DFT results

Within DFT-PBEsol, tetragonal Rb3KSe2 (rubidium potassium selenide) (#115) is found to have a volume of 40.8 Å³ per atom.

Ba<sub>2</sub>BrO<sub>3</sub>Tl (P4/nmm, #129) was studied in DFT-HSE06 (remark: doubtful: it includes the strain energy of another functional's geometry), where its formation energy equals -1.95 eV per atom.

Within DFT-PBEsol, N<sub>2</sub>PRb (I4/mcm, #140) (remark: doubtful) is found to have a mean electronic relative permittivity of 3.453 and a long-wavelength refractive index (mean over directions) of 1.858.

cubic boron arsenide (+1.6% uniaxial strain parallel to [110]) was studied in DFT-PBEsol, where its lowest optical phonon at the zone centre (negative if imaginary) equals 674.2 cm⁻¹.

Within B1WC, Ge2As2Te5 (P-3m1) (-1.6% biaxial strain in the (10-10) plane) (remark: doubtful) is found to have a calculated band gap of 0.58 eV.

Within DFT-PBEsol, Sc4TiVNi6 (C2/m) is found to have a lowest optical phonon at the zone centre (negative if imaginary) of 31.46 cm⁻¹.

NbNi<sub>4</sub>Rh (F-43m, #216) was studied in MS1, where its density of states within about 0.4 eV of the Fermi level equals 0.972 states/eV per atom.

Within DFT-PBEsol, Au<sub>2</sub>Ga<sub>2</sub>SrY (P-3m1, #164) is found to have a density of states within about 0.2 eV of the Fermi level of 0.503 states/eV per atom, a shear modulus (Hill average) of 37.02 GPa, a Young's modulus (Hill average) of 94.05 GPa, an elastic constant C11 of 156.1 GPa, an elastic constant C12 of 56.28 GPa and an elastic constant C13 of 35.70 GPa.

GeO<sub>4</sub>Ti (Cmmm, #65) (at p = 5 GPa) was studied in DFT-r2SCAN, where its longest distance from O to its first shell of neighbours equals 1.970 Å and its change in volume equals -1.983 %.

Within optB88-vdW, rhombohedral graphite (carbon) (R-3m, #166) (under +3.38% shear between [1-100] and [11-20]) (remark: without LO-TO splitting) is found to have a highest zone-center phonon of 1575 cm⁻¹. In the lab, unstrained C (diamond, Fd-3m) shows a highest zone-centre phonon of 1332 cm⁻¹ (single crystal, Raman).

Within DD-r2SCANH, F<sub>6</sub>NaRb<sub>2</sub>Tl (R-3, #148) (-2.25% (0001) biaxial strain) is found to have a calculated smallest direct gap of 8.995 eV.

Within DFT-HSE06, LaPdMnGe2 (I-4m2) is found to have a bulk modulus of 97 GPa.